DFT results

| Formula | Space group | Case | Theory | Remark | Result |
|---|---|---|---|---|---|
| Si$_2$GeC | No. 115 | - | optB88-vdW | - | density of states within about 0.4 eV of the Fermi level 0.120 states/eV per atom |
| InAg$_4$ | No. 187 | neutral Ag-site vacancy (site 5 of 5), supercell size: 40 atoms | r²SCAN | doubtful | density of states within about 0.4 eV of the Fermi level 0.243 states/eV per atom |
| Pt | Fm-3m | Ag substituting for Pt, 1 in 27 | GGA-PBE | - | density of states within about 0.4 eV of the Fermi level 1.430 states/eV per atom |
| AlTi$_2$C MAX phase | - | neutral Al-site vacancy, supercell size: 32 atoms | r²SCAN | - | density of states within about 0.4 eV of the Fermi level 0.461 states/eV per atom |
| ordered HfTa$_{0.5}$Nb$_{0.5}$N$_2$ | No. 187 | Na dopant on a Hf site, site fraction 1/8 | r²SCAN | - | density of states within about 0.4 eV of the Fermi level 0.282 states/eV per atom |
| MoTiS$_2$Se$_2$ | No. 156 | Cl dopant on a S site (next to 3 Mo), site fraction 1/8 | rVV10 | doubtful | density of states within about 0.4 eV of the Fermi level 0.285 states/eV per atom |
| rhombohedral Li2Pd4ZnSn | #166 | neutral tin antisite on the zinc site (Sn_{Zn}), 32-atom supercell | SCAN | - | density of states within about 0.4 eV of the Fermi level 0.373 states/eV per atom |
| Zr2WMoS8 | P3m1 | neutral S vacancy (site 6 of 8), 36-atom cell | GFN1-xTB (tight binding) | doubtful: it relaxed to a cell whose proportions differ from the given one's by over 8% | density of states within about 0.4 eV of the Fermi level 0.367 states/eV per atom |
| MoNbN$_2$ | No. 25 | Sb dopant on a Mo site, 25% Sb doping | GGA-PBEsol | - | density of states within about 0.4 eV of the Fermi level 0.397 states/eV per atom |
| TiNbCN | I-4m2 | - | GGA-PBEsol | - | density of states within about 0.4 eV of the Fermi level 0.345 states/eV per atom; energy of mixing from TiNbN2 and TiNbC2 in the P4/mmm structure -31.02 meV/atom |
| CaCuP | P63/mmc | - | r²SCAN | - | density of states within about 0.4 eV of the Fermi level 0.165 states/eV per atom |
| ZrHfAl$_4$C$_5$ | No. 8 | Hg dopant on an Al site (site 1 of 4), site fraction 1/12 | GGA-PBE | - | density of states within about 0.4 eV of the Fermi level 0.206 states/eV per atom |
| Hf5C3N2 | C2/m | S substituting for C (site 1 of 2), 1 in 9 | GGA-PBEsol | - | density of states within about 0.4 eV of the Fermi level 0.226 states/eV per atom |
| FeCo | No. 12 | neutral Fe-site vacancy (next to 6 Co and 2 Fe), supercell size: 24 atoms | GGA-PBE | - | density of states within about 0.4 eV of the Fermi level 0.812 states/eV per atom; spin polarisation near the Fermi level -54.93 %; net spin moment of the cell 49.83 μB; largest spin moment on one atom 2.706 μB |
| L21 InAu$_2$Lu | - | Pb dopant on an In site, site fraction 1/8 | WC | - | density of states within about 0.4 eV of the Fermi level 0.366 states/eV per atom |
| ordered Si$_{0.5}$Sn$_{0.375}$Ge$_{0.125}$ | No. 215 | - | LDA | - | density of states within about 0.4 eV of the Fermi level 0.032 states/eV per atom |
| NbTiSi$_4$ | No. 22 | Zn dopant on a Si site (14-fold site), 25% Zn doping | GGA-PBE | - | density of states within about 0.4 eV of the Fermi level 0.549 states/eV per atom |
| CdSnTe3 | R3m | - | r2SCAN+D3(BJ) | - | density of states within about 0.4 eV of the Fermi level 0.500 states/eV per atom |
| Mo2Ta2S7Se | P3m1 | neutral Mo vacancy (site 2 of 2), 36-atom cell | PBE+D3(BJ) | - | density of states within about 0.4 eV of the Fermi level 0.395 states/eV per atom |
| SnPt$_2$Mn$_2$Sb | No. 160 | Cr dopant on a Mn site (site 1 of 2), 25% Cr doping | LAK | - | density of states within about 0.4 eV of the Fermi level 0.423 states/eV per atom; spin polarisation near the Fermi level 24.74 %; net spin moment of the cell 14.69 μB; largest spin moment on one atom 4.038 μB |
| TaZr$_3$C$_4$ | No. 221 | - | GGA-PBE | - | density of states within about 0.4 eV of the Fermi level 0.217 states/eV per atom |
| W$_3$NbSe$_8$ | No. 187 | S dopant on a Se site (site 2 of 4), site fraction 1/24 | optB88-vdW | - | density of states within about 0.4 eV of the Fermi level 0.234 states/eV per atom |
| FeB-type TiSi | Pnma | - | LDA | - | density of states within about 0.4 eV of the Fermi level 0.393 states/eV per atom |
| GaB$_5$N$_5$P | No. 156 | neutral N-site vacancy (site 1 of 5), supercell size: 48 atoms | GGA-PBE | - | density of states within about 0.4 eV of the Fermi level 0.049 states/eV per atom |
| Ti$_3$NbO$_8$ | No. 65 | neutral H interstitial, supercell size: 24 atoms | rSCAN | - | density of states within about 0.4 eV of the Fermi level 0.384 states/eV per atom |
| Ti$_6$CN$_5$ | No. 10 | - | GGA-PBEsol | - | density of states within about 0.4 eV of the Fermi level 0.378 states/eV per atom |
| cubic Laves phase Al$_2$Y | - | neutral B interstitial, supercell size: 24 atoms | GGA-PBE | - | density of states within about 0.4 eV of the Fermi level 0.420 states/eV per atom |
| simple cubic Ge | No. 221 | neutral N interstitial, supercell size: 32 atoms | GGA-PBE | - | density of states within about 0.4 eV of the Fermi level 0.492 states/eV per atom |
| Na$_2$NBr | No. 187 | - | r²SCAN | - | density of states within about 0.4 eV of the Fermi level 0.335 states/eV per atom |
| HfZrCN | R3m | neutral Hf vacancy, 28-atom cell | GGA-PBE | - | density of states within about 0.4 eV of the Fermi level 0.171 states/eV per atom |
| Hf$_5$CN$_4$ | No. 87 | neutral N-site vacancy, supercell size: 30 atoms | GGA-PBEsol | - | density of states within about 0.4 eV of the Fermi level 0.287 states/eV per atom |
| Ti$_3$WSi$_3$Ge | No. 6 | - | GGA-PBEsol | - | density of states within about 0.4 eV of the Fermi level 0.586 states/eV per atom |